{"formula": "substitutional C on an O site with added H near the amorphous HfO2/amorphous In2O3 interface", "case": "at a depth of 2.3 Å in amorphous In2O3 from interface 1", "xc": "HISS", "remark": "one site in one model; shallow levels aren't counted; the passivant doesn't stay bonded at the defect; includes a wider rearrangement of the stack; its depth differs with its charge", "charge state stable throughout the band gap of amorphous In2O3 [e]": 7}